Relaxed structures from a DFT study of Ag on Al's site in AlN (P63mc)

They can include metastable forms, forms that only their symmetry keeps from distorting, and reference structures, such as a clean host or a free molecule. Many lattices were held, and may come from another functional. Learned potentials proposed many of the starting structures, and made any amorphous part.

A supercell with the defect (1 Ag, 79 Al and 80 N atoms, charge +1, net moment 1 μB), relaxed in HSE06:
160
Lattice="-12.4285 0 0 6.2142 -5.3817 9.9579 -1.5536 13.4542 0" pbc="T T T"
Al -9.268 1.812 0.02
Al -6.215 1.798 0.003
Al -3.161 1.814 0.02
Al -10.815 4.544 0.022
Al -4.671 4.491 -0.001
Al -1.614 4.545 0.023
Al -12.429 7.183 -0.001
Al -9.305 7.19 0.004
Al -6.216 7.174 0.003
Al -3.122 7.191 0.001
Al -10.866 9.849 0.002
Al -7.765 9.868 0.003
Al -4.672 9.851 0.003
Al -12.414 12.488 0.014
Al -9.318 12.55 0
Al -3.123 12.489 0.014
Al -6.218 12.552 0.001
N -10.874 -0.904 1.902
N -7.768 -0.897 1.903
N -4.661 -0.896 1.904
N -1.554 -0.903 1.902
N -9.319 1.795 1.904
N -6.214 1.796 1.899
N -3.109 1.796 1.904
N -10.871 4.49 1.904
N -7.769 4.48 1.897
N -4.659 4.482 1.898
N -1.558 4.491 1.905
N -9.318 7.176 1.904
N -6.214 7.173 1.904
N -3.109 7.176 1.899
N -0.001 7.173 1.898
N -10.873 9.86 1.904
N -7.767 9.866 1.908
N -4.664 9.861 1.904
N -1.554 9.866 1.898
N 0 1.798 2.068
Al -10.839 0.873 2.518
Al -7.76 0.897 2.493
Al -4.668 0.897 2.493
Al -1.589 0.874 2.518
Al -9.317 3.59 2.502
Al -6.214 3.589 2.491
Al -3.111 3.591 2.502
Al -0.001 3.637 2.519
Al -10.874 6.291 2.494
Al -7.766 6.275 2.486
Al -4.659 6.277 2.488
Al -1.557 6.292 2.498
Al -9.318 8.969 2.493
Al -6.216 8.966 2.493
Al -3.107 8.969 2.489
Al -0.002 8.968 2.488
Al -10.87 11.652 2.489
Al -7.767 11.66 2.49
Al -4.666 11.653 2.489
Al -1.554 11.654 2.499
N -9.326 -1.793 4.384
N -6.214 -1.792 4.4
N -3.104 -1.793 4.385
N 0 -1.794 4.394
N -7.768 0.904 4.387
N -4.66 0.904 4.387
N -1.559 0.893 4.405
N 1.559 0.893 4.405
N -9.323 3.588 4.394
N -6.214 3.588 4.389
N -3.105 3.589 4.394
N -0.001 3.595 4.405
N -7.768 6.272 4.382
N -4.657 6.275 4.386
N -1.554 6.28 4.393
N 1.55 6.277 4.388
N -9.32 8.969 4.401
N -6.216 8.968 4.401
N -3.105 8.967 4.386
N -0.003 8.967 4.386
Al -7.778 -0.889 4.962
Al -4.651 -0.889 4.963
Al -1.553 -0.903 4.987
Al 1.552 -0.903 4.987
Al -9.318 1.798 4.987
Al -6.214 1.797 4.979
Al -3.11 1.799 4.988
Al -0.001 1.794 4.982
Al -7.766 4.481 4.98
Al -4.661 4.483 4.98
Al -1.559 4.49 4.991
Al 1.557 4.488 4.989
Al -9.321 7.163 4.965
Al -6.213 7.161 4.963
Al -3.108 7.175 4.98
Al -0.001 7.175 4.981
Al -7.767 9.867 4.97
Al -4.653 9.868 4.965
Al -1.554 9.863 4.977
Al 1.544 9.868 4.965
N -6.214 -3.584 6.913
N -3.097 -3.583 6.863
N 0 -3.588 6.876
N 3.096 -3.582 6.863
N -7.783 -0.886 6.859
N -4.646 -0.886 6.859
N -1.552 -0.898 6.884
N 1.551 -0.898 6.884
N -6.214 1.792 6.879
N -3.103 1.797 6.882
N -0.001 1.793 6.88
N 3.103 1.797 6.881
N -7.768 4.478 6.879
N -4.659 4.478 6.878
N -1.553 4.486 6.885
N 1.551 4.481 6.882
N -9.321 7.157 6.861
N -6.214 7.156 6.86
N -3.109 7.174 6.881
N 0.001 7.175 6.881
Al -6.214 -1.755 7.386
Al -6.189 8.948 7.402
Al 3.082 8.949 7.402
Al -3.104 -1.793 7.459
Al 0 -1.796 7.467
Al 3.104 -1.792 7.459
Al -7.772 0.907 7.461
Al -4.655 0.907 7.463
Al -1.552 0.898 7.469
Al 1.551 0.899 7.468
Al -6.212 3.587 7.467
Al -3.104 3.59 7.471
Al -0.002 3.586 7.471
Al 3.105 3.589 7.469
Al -7.768 6.269 7.458
Al -4.657 6.269 7.464
Al -1.553 6.279 7.472
Al 1.549 6.271 7.467
Al -3.103 8.968 7.461
Al -0.005 8.969 7.461
N -4.467 -4.607 9.293
N 4.465 -4.607 9.292
N -6.215 -1.511 9.282
N -1.538 -4.49 9.365
N 1.538 -4.488 9.365
N -3.107 -1.793 9.367
N 0 -1.795 9.368
N 3.106 -1.791 9.368
N -4.647 0.927 9.365
N -1.552 0.895 9.371
N 1.551 0.898 9.37
N 4.648 0.927 9.363
N -6.212 3.589 9.369
N -3.098 3.59 9.371
N -0.006 3.581 9.371
N 3.101 3.594 9.37
N -7.768 6.271 9.365
N -4.645 6.253 9.367
N -1.553 6.278 9.372
N 1.537 6.255 9.368
Ag -6.215 -3.572 9.914
Al -1.544 -0.893 9.957
Al 4.66 4.473 9.956
